Computed values

When TaMo2SiC4 in P3m1 is calculated with DFT (PBEsol), the lowest optical phonon at the zone centre (negative if imaginary) is 91.55 cm⁻¹.
When IrIn2 in C2/m is calculated with DFT (r2SCAN), the lowest optical phonon at the zone centre (negative if imaginary) is 80.56 cm⁻¹.
We ran DFT (PBEsol) on BaCdIn3 in I-4m2 (+1% uniaxial strain along [100]) and found that its lowest optical phonon at the zone centre (negative if imaginary) is 28.27 cm⁻¹.
When Cr2Mn in Cmcm (+1.6% biaxial strain in the (010) plane) is calculated with CHGNet 0.3.0 (machine-learned potential), the lowest optical phonon at the zone centre (negative if imaginary) is 42.64 cm⁻¹.